Simulation summary

Q: What does r²SCAN give for an In atom (neighbours O at 2.08, 2.08, 2.23, 2.40 and 2.47 Å; nearest metal Zn at 2.98 Å; 3.77 Å from the defect) at an O vacancy holding one H (charge 0; as H on metal; the missing O was bonded to 2 Ga and 1 Zn; nearest metals Ga at 1.7 Å, Ga at 1.8 Å, Zn at 3.1 Å, Zn at 3.4 Å and In at 3.8 Å) in low-density non-crystalline InGaZnO$_{4}$ (mass density 5.24 g/cm³) (remark: not checked against measurements; a learned potential made the glass; this method's Ga and In couplings were 30 to 70% too small in two measured radicals; the isotropic part lacks core polarization; this form is never the stable one in HSE06)?
A: The ¹¹⁵In isotropic hyperfine coupling constant is 922 MHz, the smallest-magnitude principal value of the ¹¹⁵In hyperfine tensor is 881 MHz, the principal value of A(¹¹⁵In) with the second-largest magnitude is 887 MHz and the ¹¹⁵In hyperfine interaction along the principal axis of strongest coupling is 998 MHz.